DFT results

LDA gives MoRuN2(100) surface in Pnnm (film 4.9 angstroms in thickness) a DOS within ~0.2 eV of E_F of 0.721 states/eV per atom. r2SCAN predicts that the (0001) surface of alpha-B in R-3m (8.3 Å film) has a mean nearest-neighbour distance of 1.714 angstrom, a film thickness measured between the outermost atomic centers of 6.774 angstrom and a minimum interatomic distance of 1.670 angstrom. optB86b-vdW predicts that Ta3Ge4Si2(001) surface in C2 (film 20.0 angstroms in thickness) (remark: doubtful: it includes the strain energy of another functional's geometry) has a γ_surf of 2.29 J/m². SevenNet-0 (machine-learned potential) predicts that Nb on the W site (Nb_W) in WSiC2 in P63mc (1 out of 8) has a substitution energy E_sub of -1.15 eV. r2SCAN predicts that AuCuSn2(11-20) surface in P-6m2 (film 10.8 angstroms in thickness) has a γ_surf of 0.78 J/m². r2SCAN gives Ti2VPt in Fm-3m a DOS within ~0.4 eV of E_F of 0.769 states/eV per atom, a near-E_F spin polarization of -55.78 % and a largest single-site spin moment (m_max) of 1.550 μ_B. r2SCAN predicts that the (010) surface of HfWO4 in Cmmm (10.4 Å film) has a γ_surf of 1.06 J/m². PBE gives Pd on the Pt site (Pd_Pt) (4-fold site) in LaPt2Si2 in P4/nmm (dopant: Pd, 25%) an a of 4.324 angstrom, a lattice parameter c of 9.885 angstrom, an average distance from the impurity site to the 4 nearest atoms of 2.511 angstrom and a relative change in mean atomic volume of 0.069 %. revPBE gives ordered Sn0.5Ge0.25Si0.25(010) surface in Cm (film 8.2 angstroms in thickness) (remark: doubtful) a DOS within ~0.2 eV of E_F of 0.560 states/eV per atom. PBE+D3(BJ) gives ZnSnSb2(001) surface in P-4m2 (film 4.7 angstroms in thickness) (remark: doubtful) a work function Φ of 4.40 eV. PBEsol predicts that a neutral vacant Zr site (Va_Zr) in ordered ZrGe0.5Si0.5S in P-4m2 (calculated in a cell of 24 atoms) (remark: doubtful) has a total magnetic moment per cell of 0.281 μ_B and a largest single-site spin moment (m_max) of 0.017 μ_B. LDA gives RuCoNiSi6(100) surface in Imm2 (film 3.8 angstroms in thickness) (remark: doubtful: it includes the strain energy of another functional's geometry) a γ_surf of 1.86 J/m². PET-OMAD-S (machine-learned potential) predicts that the (11-20) surface of HfMoN2 in P-6m2 (4.4 Å film) has a γ_surf of 2.29 J/m². LDA predicts that orthorhombic IrSi(100) surface (film 5.6 angstroms in thickness) has a DOS within ~0.2 eV of E_F of 0.829 states/eV per atom. PBEsol gives ordered Al0.5In0.5P0.5As0.25Sb0.25 in Pmm2 a ΔH_f of -0.25 eV per atom. r2SCAN gives VMoN2(10-10) surface in P63/mmc (film 7.3 angstroms in thickness) a work function Φ of 4.60 eV.